Computed values

rigid-ion Morse (force field) predicts that SnGe2SiO8 (Pmmm) (+1% uniaxial strain along [010]) has an energy relative to the unstrained cell of 1.134 meV/atom and a uniaxial stress, positive in tension of 3.690 GPa.
DFT (PBE) predicts that monoclinic Al4AsPSb2 (No. 6) (at 3 GPa) has a lowest optical phonon at the zone centre (negative if imaginary) of 54.70 cm⁻¹.